First-principles data

MnGe2 [I4/mcm] by DFT-PBEsol => calculated band gap 0.0 eV
tetragonal caesium silver antimony iodide [No. 123] by PET-OMAD-S (machine-learned potential) => elastic constant C44 5.83 GPa, Poisson's ratio (Hill average) 0.300, longitudinal speed of sound in a polycrystal 2.518 km/s, transverse speed of sound in a polycrystal 1.345 km/s, elastic Debye temperature 128.5 K
rhombohedral InGaSe2 [No. 160], +1% biaxial strain parallel to (0001) by PET-OMat-S+D3(BJ) (machine-learned potential) => lowest optical phonon at the zone centre (negative if imaginary) 40.44 cm⁻¹
orthorhombic HfZrTi2O8 [No. 25], external pressure of 5 GPa by MACE-MPA-0+D3(BJ) (machine-learned potential) => volume 10 Å³ per atom
monoclinic aluminium trichloride [No. 12], +1% biaxial strain parallel to (001) by DFT-HSE06 => calculated smallest direct gap 6.667 eV
In2TeSe, two-dimensional structure, biaxial in-plane strain ε = -2% by rSCAN (remark: doubtful) => electron affinity 4.1 eV
CoCuSbAs [P3m1] by DFT-PBE => volume 17 Å³ per atom
tetragonal Ba2MnFeO6 [No. 123] by DFT-PBEsol => density 6.684 g/cm³, mean distance to the nearest neighbour 2.112 Å, lattice constant a 5.546 Å, lattice constant c 3.889 Å, mean distance from the Ba site to its 12 nearest neighbours 2.765 Å
trigonal WV3S4Te4 [No. 156] by DFT-HSE06 => calculated band gap 0.0 eV
cubic NbWMo2 [No. 225] by DFT (LDA) => density of states within about 0.2 eV of the Fermi level 0.471 states/eV per atom, mean Fermi velocity 7.023 10⁵ m/s
trigonal HfSnS4 [No. 164] by HSE06@PBE => calculated smallest direct gap 2.609 eV
Pd3Ni3GeSi2 [P-6] by PET-OMat-S (machine-learned potential) => bulk modulus 173 GPa
tetragonal HfSnO4 [No. 115] by SevenNet-l3i5 (machine-learned potential) => lowest optical phonon at the zone centre (negative if imaginary) 39.93 cm⁻¹
trigonal W2SeTe3 [No. 156], +1.2% biaxial strain parallel to (0001) by rVV10 => lattice constant a 3.576 Å, lattice constant c 13.90 Å, density 8.945 g/cm³, mean distance to the nearest neighbour 2.716 Å, shortest distance from Se to its first shell of neighbours 2.615 Å, longest distance from Se to its first shell of neighbours 2.615 Å
RbKCuBr4 [I-4m2] by DFT-r2SCAN => formation energy -1.3 eV per atom
normal spinel magnesium gallium oxide, -2% biaxial strain parallel to (001) by GFN1-xTB (tight binding) => energy relative to the unstrained cell 2.679 meV/atom, mean in-plane stress, positive in tension -2.018 GPa
monoclinic Sc5AlIn2N8 [No. 3], -0.75% biaxial strain parallel to (001) by DFT-PBEsol => longest distance from In to its first shell of neighbours 2.405 Å, strain normal to the (001) plane 0.356 %
hexagonal La2Co12As7 [No. 174] by DFT-PBE => largest spin moment on one atom 1.110 μB
hexagonal Cs3IBr2 [No. 187] by DFT (LDA) => volume 46 Å³ per atom
NaCl-type tin antimonide, -2% uniaxial deformation along [111] by MACE-MPA-0 (machine-learned potential) => energy relative to the unstrained cell 1.154 meV/atom, uniaxial stress, positive in tension -0.611 GPa
ThO2 [Fm-3m], +1% biaxial strain in the (001) plane by DFT-r2SCAN (remark: doubtful) => mean electron effective mass 1.54 electron masses
trigonal Mg2ZnO3 [No. 164], -3% strain along [0001], no Poisson relaxation by rigid-ion Morse (force field) (remark: without LO-TO splitting) => highest zone-center phonon frequency 744 cm⁻¹
C15 NbCr2 [Fd-3m] by LDA (VWN) => density of states within about 0.2 eV of the Fermi level 1.137 states/eV per atom
rhombohedral Bi2RuScO6 [No. 146] by MACE-MPA-0 (machine-learned potential) => shear modulus (Hill average) 40.69 GPa, Young's modulus (Hill average) 107.0 GPa, elastic constant C11 178.4 GPa, elastic constant C12 106.7 GPa, elastic constant C13 65.31 GPa, elastic constant C33 99.07 GPa